Simulation summary

According to r2SCAN, Na3PtIn3O8 in C2/m has a mass per unit volume of 6.33 g/cm³, an energy above the convex hull of competing phases of 68 meV per atom and a cohesive energy E$_c$ of 4.18 eV per atom. At the the study of adsorption in HSE06+D4 (starting from r2SCAN's structures) level, the N3 Si1 Ti4(10$\bar{1}$0) surface in P6$_3$/mmc, No. 194 shows an adsorption energy of oxygen from HSE06 with the D4 dispersion correction of -1.59 eV. According to r2SCAN+rVV10, a neutral Te vacancy in Sc4GeTe4 in C2/m (Te-rich) has an energy of formation of 3.1 eV. According to r2SCAN, the (01-1) surface of Mg7NiIn8F40 in P-1 has an E$_{surf}$ of 0.5 J/m2.